DFT results

Crystal & Space group & System & Theory & Remark & Surface energy [J/m2] \\
\hline
SrPd$_4$Te$_2$ & P4$_2$/mnm & (211) surface plane & r²SCAN & - & 0.7 \\
ullmannite-type IrSbSe & P2$_1$3 & (211) surface plane & r²SCAN & may be polar & 1.5 \\
In$_5$Sn$_2$Bi$_5$ & C2/m & (113) surface plane & RPBE & perhaps lowered by a distortion & 0.1 \\
Zr$_6$Nb$_2$O$_{17}$ & C2 & (100) surface plane & r²SCAN & - & 2.5 \\
ZrCoSi & Pnma & (101) surface plane & r²SCAN & - & 1.9 \\
Nd$_3$TiSb$_5$ & P6$_3$/mcm & (21$\bar{3}$0) surface plane & r²SCAN & - & 0.7 \\
monoclinic strontium metaniobate & - & (012) surface plane & r²SCAN & - & 0.8 \\
TlCuTe & P4/nmm & (201) surface plane & r2SCAN+rVV10 & perhaps lowered by a distortion & 0.2 \\
HfZrIr & Fmmm & (301) surface plane & r²SCAN & - & 2.0 \\
GdMoB$_4$ & Pbam & (041) surface plane & r²SCAN & - & 2.5 \\
Ca2SnBr6 & R-3m & (0001) surface & r2SCAN+rVV10 & - & 0.1 \\
DyCoSi$_2$ & Cmcm & (101) surface plane, non-spin-polarized & r²SCAN & - & 1.7 \\
ordered Ga$_{0.2}$Al$_{0.8}$As & Imm2 & (010) surface plane & r²SCAN & - & 0.8 \\
CsAgSn3 & I4mm & (103) surface & r2SCAN+rVV10 & - & 0.5 \\
Sr23BeHf4O32 & Cm & (001) surface & r²SCAN & - & 0.7 \\
LiCu$_2$As$_2$ & C2/m & (001) surface plane & r²SCAN & - & 0.6 \\
VSCl & C2/m & (401) surface plane & r2SCAN+rVV10 & - & 0.2 \\
CuAl2-type iron distannide & - & (110) surface plane & r²SCAN & - & 0.8 \\
Fe$_2$CoSn$_3$ & Cmmm & (001) surface plane & r²SCAN & - & 0.9 \\
Sc$_2$AgS & Cmcm & (111) surface plane & r²SCAN & - & 0.9 \\
Sr$_{16}$Rh$_8$Ta$_7$SbO$_{48}$ & I4/m & (001) surface plane & r²SCAN & may be polar & 1.4 \\
Zr2PbN & P6_3/mmc, #194 & (10-11) surface & r²SCAN & - & 1.3 \\
Y$_2$Ti$_2$Co$_{15}$ & R$\bar{3}$m & (10$\bar{1}$1) surface plane & r²SCAN & - & 2.0 \\
ZrNbGa & P63/mmc & (10-10) surface & r2SCAN+rVV10 & - & 2.4 \\
Cd$_2$Ge$_2$AsP$_3$ & C2 & (40$\bar{1}$) surface plane & r2SCAN+rVV10 & - & 0.9 \\
Y3Au4Al7 & C2/m & (100) surface & r²SCAN & - & 1.3 \\
Cu$_{11}$In$_9$ & P2/m & (101) surface plane & r²SCAN & - & 1.0 \\
Pb$_{15}$Tm$_8$SnSb$_8$O$_{48}$ & P1 & (110) surface plane & r²SCAN & - & 1.0 \\
InPF$_6$ & R$\bar{3}$m & (10$\bar{1}$1) surface plane & r²SCAN & perhaps lowered by a distortion & 0.1 \\
ScHf$_2$N$_3$ & P$\bar{3}$m1 & (10$\bar{1}$2) surface plane & r²SCAN & - & 1.6 \\
Pr$_3$AlN & Pm$\bar{3}$m & (210) surface plane & r²SCAN & - & 1.2 \\
CrPd$_8$ & I4/mmm & (110) surface plane & r²SCAN & - & 1.6 \\